Simulation summary

Within r²SCAN, LiAl5S8 [No. 81] is found to have a crystallographic density D_x of 2.27 g/cc, an energy above the convex hull of competing phases of 25 meV/atom and a cohesive energy of the solid of 4.37 eV per atom. In the lab, Li0.5Al2.5S4 (alloy, spinel, Fd-3m) shows a density of 2.65 g/cm³ (X-ray density).